Computed values

When ZrSn2S2Se4 (P3m1) (+2.4% uniaxial strain along [0001], other dimensions held) is calculated with rVV10 (remark: without LO-TO splitting), the ω_max(Γ) is 295 cm^-1.

We ran SevenNet-0 (machine-learned potential) on Ga2 N5 Sc2 Y1 (I4/mmm, #139) (remark: without LO-TO splitting) and found that its ω_max(Γ) is 696 cm^-1.

When As1 Ga1 In3 P3 (Pm, #6) (-0.75% biaxial strain in the (001) plane) is calculated with PET-OMAD-S+D3(BJ) (machine-learned potential) (remark: without LO-TO splitting), the ω_max(Γ) is 359 cm^-1.

When O8 Si1 Sn3 (C2/m, #12) is calculated with r2SCAN (remark: without LO-TO splitting), the ω_max(Γ) is 807 cm^-1.

When YMnAl2 (Cmcm) is calculated with HSE06 (remark: without LO-TO splitting), the ω_max(Γ) is 356 cm^-1.

When La1 Si1 Zn1 (I4₁md, #109) is calculated with HISS (remark: without LO-TO splitting), the ω_max(Γ) is 322 cm^-1.

We ran PBEsol on NiAs-type NbS (P63/mmc) (+1.5% biaxial strain in the (10-10) plane) (remark: without LO-TO splitting) and found that its ω_max(Γ) is 383 cm^-1.

When SnSe (R-3m) is calculated with LDA (remark: without LO-TO splitting), the ω_max(Γ) is 206 cm^-1.

We ran PBEsol on Ba1 Ge1 Zn1 (P-6m2, #187) (remark: without LO-TO splitting) and found that its ω_max(Γ) is 197 cm^-1.

We ran r2SCAN+D3(BJ) on Bi1 Ga2 Sb1 Se4 Te2 (Cm, #8) (on the lattice of In2BiSbSe4Te2) (remark: without LO-TO splitting) and found that its ω_max(Γ) is 250 cm^-1.

When Nb1 O10 Ta1 V2 (Amm2, #38) is calculated with PET-OMat-S (machine-learned potential) (remark: without LO-TO splitting), the ω_max(Γ) is 960 cm^-1.

When Ag2 La1 Pd1 (R3m, #160) (on the lattice of LaPdCu2) is calculated with r2SCAN (remark: without LO-TO splitting), the ω_max(Γ) is 243 cm^-1.

We ran PBEsol on C1 Si1 W2 (Pmn2₁, #31) (remark: without LO-TO splitting) and found that its ω_max(Γ) is 745 cm^-1.

We ran HSE06 on Co1 Ga1 Mn2 (F-43m, #216) (+2.4% biaxial strain in the (001) plane) (remark: without LO-TO splitting) and found that its ω_max(Γ) is 247 cm^-1.

We ran LDA on C1 V2 (P-3m1, #164) (remark: without LO-TO splitting) and found that its ω_max(Γ) is 716 cm^-1.

We ran SOGGA11 on Ga1 P1 W2 (P4mm, #99) (on the lattice of W2SiP) (remark: without LO-TO splitting) and found that its ω_max(Γ) is 291 cm^-1.